K2NiF4-type HfSr2O4 by r2SCAN meta-GGA → centre wavenumber of the strongest Raman band 77 cm^-1, area % of the strongest Raman peak 49, Raman scattering efficiency S of the strongest mode 42 ×10⁻⁹ per cm per sr, total Raman efficiency S_tot 85 ×10⁻⁹ per cm per sr, ⟨ε∞⟩ 3.80